{"compound": "Sc5Mg6Zr", "space_group": "No. 65", "method": "DFT-r2SCAN", "formation energy [eV/atom]": -0.02}
{"compound": "Bi24O33(AsO4)2", "space_group": "No. 16", "method": "r²SCAN shifted to the HSE06 gap", "refractive index at 589 nm (along a)": 2.40, "refractive index at 589 nm (along b)": 2.42, "refractive index at 589 nm (along c)": 2.38}
{"compound": "PrPdZn", "space_group": "P-62m", "method": "DFT-r2SCAN", "absorption of a small sphere in water (400 to 700 nm) [μm²/μm³]": 21, "absorption of a small sphere in water (700 to 1350 nm) [μm²/μm³]": 5.8}
{"compound": "Rb2Ni2PoO6", "space_group": "No. 12", "method": "r²SCAN+U", "distance to the next valence band of its spin [eV]": 0.00}